[PET-OMat-S (machine-learned potential)] FePt2Ni9 (space group P4/mmm), Ga-for-Pt substitution, 1 in 8: substitution energy = -0.8 eV